At the r²SCAN level, NdMg2 (Fd-3m) shows a bulk modulus B of 40 GPa.